First-principles data

Q: What does HSE give for LiHf2N3 (C2/m)?
A: The theoretical band gap is 1.53 eV.

Q: What does r²SCAN+U give for PtWO$_{4}$ (P$\bar{1}$)?
A: The bulk modulus is 122 GPa.

Task: estimate the r²SCAN result for Mg$_{2}$NiIr$_{5}$B$_{2}$ (P4/mbm).
Answer: energy of formation -0.43 eV/atom

Q: What does r²SCAN give for the (11$\bar{2}$1) face of Ta$_{2}$O$_{5}$ (P6/mmm)?
A: The surface energy is 0.63 J/m2.

Q: What does r²SCAN give for the (11$\bar{2}$6) face of BiMg$_{2}$TaO$_{6}$ (R3)?
A: The surface energy is 1.10 J/m2.

Task: estimate the r²SCAN result for the (100) face of Zn$_{2}$(NH$_{2}$)F$_{3}$ (C2).
Answer: ionization energy 6.47 eV

Task: estimate the r²SCAN+rVV10 result for CsSc$_{2}$O$_{2}$N (P$\bar{3}$m1).
Answer: volume 14.3 Å³/atom

Task: estimate the r²SCAN+rVV10 result for Cd3BeTe4 (I-42m).
Answer: net moment 0.00 μB/atom

Q: What does r²SCAN give for BaMn$_{3}$O$_{6}$ (C2/m)?
A: The energy of formation is -2.30 eV/atom.

Task: estimate the r²SCAN result for the (101) surface of ScGe2 (Cmcm).
Answer: work function 4.03 eV

Task: estimate the r²SCAN (on a learned potential's structures, which DFT didn't relax again where its forces were small, with any size correction from that potential's own relaxations) result for Ca$_{9}$In$_{2}$O$_{12}$ (Cmcm).
Answer: migration barrier for interstitial Cu along the easiest path 1.60 eV

Task: estimate the r²SCAN result for PtHf7V8W4O48 (P1).
Answer: density 4.79 g/cm³, energy above competing phases 19 meV/atom and cohesive energy 6.53 eV/atom

Q: What does r²SCAN give for the (0001) face of MoTe$_{2}$ (P$\bar{6}$2c)?
A: The surface energy is 0.03 J/m2.

Task: estimate the r²SCAN result for Ni2PtGa (P4/mmm).
Answer: net moment 0.24 μB/atom

Q: What does r²SCAN give for Co3CuSi4 (R3)?
A: The volume is 10.9 Å³/atom.

Task: estimate the r²SCAN result for HfSiSe (P4/nmm).
Answer: shear modulus 44 GPa and Young's modulus 103 GPa

Task: estimate the r²SCAN result for La$_{2}$NiSi (P2$_{1}$/m).
Answer: volume 24.2 Å³/atom

Task: estimate the r²SCAN result for L12 TaCo$_{3}$ (Pm$\bar{3}$m).
Answer: bulk modulus 251 GPa

Task: estimate the HSE result for Mg$_{2}$GeSiP$_{4}$ (I$\bar{4}$).
Answer: theoretical band gap 2.07 eV

Q: What does r²SCAN+U+rVV10 give for the (011) face of TiF$_{4}$ (P1)?
A: The surface energy is 0.25 J/m2.

Task: estimate the r²SCAN+U result for Ti$_{3}$Sn$_{8}$TaO$_{16}$ (C222).
Answer: largest atomic moment 0.65 μB, magnetisation 0.00 T and lead of parallel spins over the best other order -8.7 meV per magnetic atom

Task: estimate the r²SCAN result for NdLuO$_{3}$ (Pnma).
Answer: volume 14.3 Å³/atom

Q: What does r²SCAN give for the (101) face of Ca$_{8}$Sb$_{4}$H$_{2}$IBr (I422)?
A: The surface energy is 0.10 J/m2.

Task: estimate the r²SCAN result for the (201) surface of Mg3Zn5Pt4O16 (Cmm2) (remark: may be polar).
Answer: surface energy 1.45 J/m2

Task: estimate the r²SCAN result for ScHf4Ir2Cu3Sn2Ge3 (C2).
Answer: shear modulus 69 GPa and Young's modulus 176 GPa

Q: What does r²SCAN give for Hf$_{5}$CO$_{8}$ (P$\bar{3}$m1)?
A: The density is 11.02 g/cm³, the energy above competing phases is 129 meV/atom and the cohesive energy is 7.72 eV/atom.

Q: What does r²SCAN give for PdAl$_{2}$ (Fm$\bar{3}$m)?
A: The energy of formation is -0.63 eV/atom.

Task: estimate the HSE result for Cd$_{2}$Al$_{2}$O$_{5}$ (Cc).
Answer: theoretical band gap 2.85 eV

Task: estimate the r²SCAN+U result for Pb4Fe3O8Cl (P4/mbm).
Answer: bulk modulus 91 GPa

Task: estimate the r²SCAN+rVV10 result for B4As3S4 (P-3).
Answer: volume 17.5 Å³/atom

When As4O6 (amorphous) is measured, the shear modulus is 4.5 GPa and the Young's modulus is 11.9 GPa.
Task: estimate the r²SCAN+rVV10 result for As4O6 (I-43m).
Answer: shear modulus 5 GPa and Young's modulus 12 GPa

Task: estimate the r²SCAN result for TiWMo6Co8Si8 (Pm, #6).
Answer: net moment 0.00 μB/atom